Calculated properties

crystal	method	remark	migration energy of the Si interstitial or interstitialcy along [1-50] [eV]
Si diffusion along the Σ13 (510)[001] symmetric tilt grain boundary in bcc Mo	RPBE	the same calculation in r2SCAN missed its lab check; may depend on the cell's width	3.98